Computed values

Zn3BeS4 (I-42m) by HSE06 -> calculated electronic band gap 4.06 eV
rhombohedral Sb<sub>2</sub>Se<sub>2</sub>Te (R-3m) by r²SCAN+D4 -> crystallographic density D<sub>x</sub> 6.02 g/cc, energy relative to competing phases 48 meV/atom
rhombohedral CoO<sub>6</sub>TeZn<sub>2</sub> (R3) by r²SCAN+U -> volume per atom 10.8 Å³ per atom
MnP-type IrSi (Pnma), interstitial Fe by r2SCAN -> binding energy E<sub>b</sub> of one inserted Fe atom -1.22 eV, V(host + one Fe atom) − V(host) 15.7 Å3, M<sub>tot</sub>(host cell + one Fe atom) − M<sub>tot</sub>(host cell) 1.78 μ_B
hcp zinc, nonmagnetic calculation by r2SCAN -> formation energy per atom 0.00 eV/atom
tetragonal Cd<sub>5</sub>OS<sub>4</sub> (I-4m2), P<sub>S</sub> center by the study of a defect (r²SCAN, along one configuration coordinate) -> total Huang-Rhys (HR) factor of the defect centre 10.5, width of the acceptor-related luminescence band at room temperature 0.31 eV
CSeZr<sub>2</sub> MAX phase (P6<sub>3</sub>/mmc) by PBEsol -> formation energy per atom -1.32 eV/atom
rhombohedral Pb<sub>4</sub>S<sub>4</sub>SnTe (R3m) by r²SCAN+rVV10 -> bulk elastic modulus 55 GPa
orthorhombic CaCu (Pnma), nonmagnetic calculation by r²SCAN+rVV10 -> crystallographic density D<sub>x</sub> 3.71 g/cc, atomisation energy per atom 3.26 eV/atom, density of states at the Fermi energy 0.48 per eV per atom [experimental value: CaCu (α, Pnma): density = 3.52 g/cm³ (X-ray diffraction)]
Ba2Ti2O5 (P4/mmm), (101) surface by r2SCAN -> E<sub>surf</sub> 0.96 J m-2
rhombohedral O<sub>14</sub>Sc<sub>4</sub>SnTi<sub>3</sub> (R-3m) by an optimally tuned hybrid (PBE-based) -> tuned short-range exact-exchange admixture 22.3 %, position variance ⟨r²⟩ − ⟨r⟩² of the tuning Wannier function 1.23 Å²
triclinic Ni<sub>2</sub>Pt<sub>3</sub> (P-1) by r2SCAN -> modulus of rigidity 81 GPa, elastic modulus 218 GPa
tetragonal AcLiN (P4/nmm) by r2SCAN -> bulk elastic modulus 49 GPa
orthorhombic barium monosilicide (BaSi) (Cmcm) by r²SCAN+rVV10 -> bulk elastic modulus 37 GPa
rhombohedral Hf<sub>15</sub>O<sub>56</sub>SiY<sub>16</sub> (R-3m) by r2SCAN -> magnetization M 0.00 μ_B/atom
orthorhombic MoTa<sub>7</sub> (Cmmm) by r2SCAN -> bulk elastic modulus 210 GPa